Computed values

Calculations on a Zn atom (with a share of the trapped electrons; neighbours O at 1.94 and 2.06 Å; nearest metal Zn at 2.43 Å; 2.04 Å from the defect) at interstitial H (charge -1; as a hydroxyl; nearest metals Zn at 2.0 Å, Zn at 2.3 Å, Zn at 2.5 Å, Zn at 2.5 Å and Zn at 2.8 Å) in amorphous In-Zn mixed oxide with a molar In-to-Zn ratio of 1:5 with LAK on r2SCAN geometries (remark: such values missed their lab check; a learned potential made the glass; it may ionize in a larger cell; metals trap two of the electrons, and in HSE06 such forms are almost never as stable as charge +1) yield a ⁶⁷Zn quadrupolar coupling constant C_Q of 41.5 MHz and an EFG asymmetry parameter η of 0.82.
With r²SCAN, we obtain for a Zn atom (bonded to 4 O at 1.92 to 2.12 Å) in amorphous Ga-Zn mixed oxide with a molar Ga-to-Zn ratio of 1:1 (quenched sample no. 7, free of defects) (remark: such values missed their lab check; a learned potential made the glass) a ⁶⁷Zn quadrupolar coupling constant C_Q of -20.5 MHz and an EFG asymmetry parameter η of 0.68.
Calculations on a Zn atom (bonded to 4 O at 1.93 to 2.13 Å) in amorphous In-Zn mixed oxide with a molar In-to-Zn ratio of 1:2 (quenched sample no. 5, free of defects) with r²SCAN (remark: such values missed their lab check; a learned potential made the glass) yield a ⁶⁷Zn quadrupolar coupling constant C_Q of 24.8 MHz and an EFG asymmetry parameter η of 0.15.
Calculations on a Zn atom (bonded to 5 O at 1.92 to 2.33 Å) in In-Ga-Zn oxide (amorphous, 1:3:6 metal atomic ratio) (quenched sample no. 6, free of defects) with r²SCAN (remark: such values missed their lab check; a learned potential made the glass) yield a ⁶⁷Zn quadrupolar coupling constant C_Q of -17.8 MHz and an EFG asymmetry parameter η of 0.66.
Calculations on a Zn atom (with a share of the trapped electrons; neighbours O at 1.95, 2.01 and 2.09 Å; nearest metal Ga at 2.54 Å; 1.67 Å from the defect) at an O vacancy with one H 2.1 Å away (charge -1; as H on metal; the missing O was bonded to 1 Ga and 2 Zn; the metals nearest to the vacant site are Ga at 1.4 Å, Zn at 1.7 Å, Zn at 1.7 Å, Zn at 2.9 Å and Ga at 3.2 Å) in amorphous Ga-Zn mixed oxide with a molar Ga-to-Zn ratio of 1:5 with LAK on r2SCAN geometries (remark: such values missed their lab check; a learned potential made the glass; metals trap two of the electrons, and in HSE06 such forms are almost never as stable as charge +1) yield a ⁶⁷Zn quadrupolar coupling constant C_Q of -16.3 MHz and an EFG asymmetry parameter η of 0.81.